Computed values

BiCuO2 (R-3m) by DFT-PBEsol → volume 17.1 Å³ per atom